## Sr4LaTe5 (I4/m)
r2SCAN+rVV10 results
K0: 41 GPa

## RhTe₆I₃ (No. 167)
Boltzmann equation in r2SCAN+rVV10 results
remark: relaxed again to a volume 9% larger than its try's
coherence fraction κC/(κP + κC) at room temperature from r2SCAN BTE calculations: 12.00 %
lattice thermal conductivity anisotropy ratio κ_max/κ_min at room temperature (BTE, r2SCAN): 3.91
r2SCAN BTE phonon thermal conductivity κph in the direction of poorest heat conduction at room temperature: 0.46 W/m·K
mean ratio of phonon line width to phonon frequency at room temperature (DFT-BTE, r2SCAN): 2.30 %
average κL at room temperature (BTE, r2SCAN): 0.90 W/m·K

## rubidium ruthenium fluoride (RbRuF₆) (No. 166), (10-14) face
DFT-r2SCAN results
surface energy σ: 0.16 J/m²

## Fe2TiSi (Fm-3m)
r2SCAN, quasi-harmonic to first order results
r2SCAN-calculated average linear thermal expansivity at room temperature: 6.52 ppm/°C
mean αL (r²SCAN, 300–1000 K): 7.4 ppm/°C
r2SCAN Grüneisen parameter γ at room temperature: 1.56
r2SCAN thermal pressure coefficient at room temperature: 4.83 MPa/K

## AcMg2Cu (Cmcm), (130) surface
DFT-r2SCAN results
work function Φ: 3.33 eV

## strontium lanthanum selenide (SrLa₂Se₄) (No. 122), (100) face
DFT-r2SCAN results
remark: may be polar
surface energy σ: 0.84 J/m²

## indium gallium telluride (InGaTe₃) (No. 9)
DFT-r2SCAN results
K0: 24 GPa

## zirconium germanide (Zr₃Ge₂) (No. 127)
DFT-r2SCAN results
magnetization M: 0.00 μB per atom

## La₄Se₇S (No. 1), (001) face
DFT-r2SCAN results
surface energy σ: 0.52 J/m²

## CuPt-ordered InGaP2 (R3m)
phonons at Γ and the response to a field (r2SCAN+rVV10) results
AMSET input static dielectric constant ε0: 12.2
effective polar-optical-phonon (POP) energy: 44 meV

## cesium indium oxide (Cs₂In₄O₇) (No. 162), (11-20) face
r2SCAN+rVV10 results
surface energy σ: 0.99 J/m²

## calcium molybdenum oxide (Ca₃Mo₂O₇) (No. 36)
DFT-r2SCAN results
remark: without LO-TO splitting
top zone-centre optical mode: 690 cm^-1

## cesium yttrium zinc telluride (CsYZnTe₃) (No. 63)
strained cells' levels (r2SCAN, without spin-orbit coupling) results
deformation potential Ξ of the conduction band: 1.0 eV

## SrZnOSe (No. 186)
r2SCAN's bands fitted to HSE06's (with spin-orbit coupling) results
Eg used (HSE06+SOC): 3.14 eV

## CsNa₂AsO₄ (No. 121)
r2SCAN+rVV10 results
magnetization M: 0.00 μB per atom

## chromium manganese arsenide (CrMnAs₂) (No. 31), (001) face
DFT-r2SCAN results
surface energy σ: 1.05 J/m²